Simulation summary

Within TASK, B substituting for C close to the interface between SiO2 and 4H-SiC(11-20) (interface 1, 2.2 Å inside the 4H-SiC) (remark: one site in one model; includes a wider rearrangement of the stack; the same calculation in HSE06 missed its lab check) is found to have a (+1/-1) charge transition level above the VBM of 4H-SiC of 0.80 eV.